First-principles data

interstitial N in a stack of amorphous Al2O3 between Mo(110) electrodes with 6.2 more O per nm², 6.8 Å from the electrode's outer plane at interface 1, in the amorphous Al2O3, 8.9×10¹³ per cm² | r2SCAN (remark: one site in one model; a level is partly filled, so the charge isn't a whole one) | number of electrons transferred from the defect to the electrode (Bader): -1.21 | net Bader charge of the N atom: -2.25 e
a-InGaO (In:Ga = 3:1), O atom (bonded to 3 In and 1 Ga; 2.69 Å from the defect) at an O vacancy holding one H (charge -1; as H on metal; the missing O was bonded to 2 In and 2 Ga; nearest metals Ga at 1.8 Å, In at 2.3 Å, In at 2.6 Å, Ga at 3.4 Å and Ga at 3.5 Å) | LAK on r2SCAN geometries (remark: such values missed their lab check; a learned potential made the glass; the structure isn't a minimum in HSE06; it may ionize in a larger cell; metals trap two of the electrons, and in HSE06 such forms are almost never as stable as charge +1; includes a lasting rearrangement of the glass) | ¹⁷O quadrupole coupling constant (C_Q): -4.07 MHz
the reaction HCHO* → HCO* + H* on Mo(110) precovered with 4.5 N(CH3)2 per nm², 1.12 nm² cell | rev-vdW-DF2 (remark: the layer rearranges into a higher form than its reference, and a lower one may exist) | r(C···H) of the scissile bond in the transition structure: 1.54 Å | TS imaginary mode frequency with a frozen slab (absolute value): 1025 cm^-1 | transition-state net Bader charge of the adsorbate: -1.12 e | ΔZPE‡ (forward): -0.15 eV
step with initial state CF* and final state C* + F* on Rh (100) | harmonic transition-state theory on RPBE//rev-vdW-DF2 | log10 of the forward rate constant in s⁻¹ at 200 °C: 3.0 | log10 of the forward rate constant in s⁻¹ at 300 °C: 4.8 | log10 of the forward rate constant in s⁻¹ at 400 °C: 6.1 | log10 of the backward rate constant in site⁻¹ s⁻¹ at 300 °C and unit coverages: 1.8
O vacancy whose neighbors include 2 N in place of 2 O, near the interface of a-SiO$_2$ on a-InGaZnO$_4$, 6.4 Å from interface 1 on the amorphous InGaZnO$_4$ side | r2SCAN (remark: one site in one model; a nearby site is lower; a lower state of another sort isn't counted; a lower structure may be missing; the defect moves or rebonds away from this site; an unsure charge correction; not checked against measurements) | E$_{pass}$ (N$_2$ and O$_2$ molecular references, < 0 if exothermic) at E$_F$ = E$_{midgap}$ of amorphous InGaZnO$_4$: 4.88 eV
reaction SiBr$_2$Cl$_2$* → SiBr$_2$Cl* + Cl* on Si-terminated ZrSi$_2$(021) (axes c < a < b) | r2SCAN+rVV10//rev-vdW-DF2 (remark: not checked against measurements) | reaction energy E$_{rxn}$, non-interacting separate adsorbates: -1.82 eV
surface dissociation step CH$_3$CH(CH$_3$)NCHCNCH(CH$_3$)CH$_3$* + * → CH$_3$CH(CH$_3$)NCHCNC(CH$_3$)CH$_3$* + H* on Co/Si-terminated CoSi$_2$(110) | optB88-vdW//rev-vdW-DF2 (remark: not checked against measurements) | reaction energy E$_{rxn}$, non-interacting separate adsorbates: 0.42 eV
OH-terminated α-cristobalite SiO$_2$(101) with 4.9 OH nm⁻² as single silanols, reaction O-SnMe(NMe2)2* + NH3 → O-SnMe(NH2)(NMe2)* + HNMe2 (co-reactant's ligand exchange; following O-H* + SnMe(NMe2)3 → O-SnMe(NMe2)2* + HNMe2; the grafted Sn is bonded to one O of the surface), calculated in a cell of 1.63 square nanometers | r2SCAN+rVV10 (remark: charges from the smooth valence density) | Bader charge Q$_B$ (reacting O, TS): -1.52 e | Bader charge Q$_B$ (reacting Sn, TS): 2.10 e